At the MS-PBEl level, the (110) face of CuHf3 [P4/mmm] (4.4 Å film) (remark: doubtful: it includes the strain energy of another functional's geometry) shows a surface energy of 1.7 J m-2. At the DFT (PBEsol) level, Tl3OAt [P63/mmc] shows an elastic modulus C13 of 11.26 GPa, an elastic modulus C33 of 55.82 GPa, an elastic modulus C44 of 11.28 GPa, a νH of 0.267, a longitudinal wave velocity of the polycrystalline aggregate of 2.065 km/s and a polycrystalline transverse sound velocity of 1.164 km/s. According to r2SCAN meta-GGA, a neutral Co_Y center in Co4MnY [F-43m] (24-atom cell, from the pure elements) has a ΔEf of 1.2 eV. At the LDA (VWN) level, AlRuCaBaO6 [F-43m] (remark: not the ground state) shows a magnetization M of 0.2 μ_B/atom. According to HSE06 hybrid DFT, a neutral Cu vacancy in a sheet of CuSO4 (24-atom cell) has a conduction band minimum below the vacuum level of 7.0 eV. According to r2SCAN meta-GGA, the (110) surface of Ni8In [I4/mmm] (10.7 Å film) has a work function of 4.7 eV. According to rVV10, a sheet of GeO (germanium monoxide) [Pca21] (1 layer) has a conduction band minimum below the vacuum level of 2.6 eV. At the DFT (PBEsol) level, a (001) film of AgFeO2 (about 10 Å thick (on the ordered crystal's own axes)) shows a theoretical energy gap of 0.0 eV.